DFT results

Compound & Symmetry & Case & Functional & Calculated band gap [eV] \\
\hline
ScCu2Ga4 intermetallic & R-3m & on the lattice of ScIr2Ga4 & HSE06 hybrid DFT & 0.00 \\
MgCd2S3 (magnesium cadmium sulfide) & P-3m1 & -1.5% biaxial strain in the (0001) plane, other dimensions held & r2SCAN meta-GGA & 1.39 \\
TaMoW2 & Fm-3m & - & HISS & 0.00 \\
YPtAuAg intermetallic & I-4m2 & +1% uniaxial strain along [001] & HSE06 hybrid DFT & 0.00 \\
YRhC2 (yttrium rhodium carbide) & Amm2 & +1% uniaxial strain along [010] & r2SCAN+D3(BJ)-ATM+SOC & 0.00 \\
Pt3CdAg intermetallic & P2/m & - & DFT (PBEsol) & 0.00 \\
LaYV2O8 & I-4 & - & HSE06 hybrid DFT & 4.53 \\
CoSn2 intermetallic & I4/mcm & - & HSEsol+SOC & 0.00 \\